First-principles data

| formula | symmetry | case | theory | remark | result | measured |
|---|---|---|---|---|---|---|
| Y4PbPTe2 | Imma | - | PET-OMAD-S (machine-learned potential) | - | E$_{form}$ -1.24 eV/atom | - |
| gray As | R-3m | +1% uniaxial strain along [1-100] | HSE06+D3(BJ) | - | calculated electronic band gap 0.00 eV | unstrained As (grey amorphous): band gap = 1.2 eV (300 K) |
| Cu2SnAs2 | I-42d | on the lattice of Cu2GeAs2 | DFT (r2SCAN) | - | avg. NN distance r$_{NN}$ 2.358 Å; average of the 4 shortest interatomic distances from the Sn site 2.553 Å | - |
| Mn$_8$CaBaAs$_4$ | P2/m, No. 10 | - | DFT (r2SCAN) | doubtful: the cells may be in different spin or electronic states, so their differences needn't come from the stated change | electronic density of states near the Fermi level (within about 0.4 eV) 0.409 states/eV per atom; spin polarization ratio near the Fermi energy -41.82 %; maximum site-projected spin moment 4.105 μB | - |